DFT results

KMgCuSe2 [P2/c] / DFT-PBEsol / mean distance from the Se site to its first shell of neighbours 2.248 Å
C6H6Se6 [No. 14] / r²SCAN+D3(BJ) / mean distance from the Se site to its first shell of neighbours 1.932 Å
KLiCdSe2 [No. 12] / DFT-HSE06 / mean distance from the Se site to its first shell of neighbours 2.633 Å
FeMnSe3 [No. 11] / DFT-PBEsol / mean distance from the Se site to its first shell of neighbours 2.437 Å